Calculated properties

| Formula | Symmetry | Functional | Formation energy [eV per atom] |
|---|---|---|---|
| tetragonal ZrSi2C3 | I-4m2, #119 | DFT-PBEsol | -0.01 |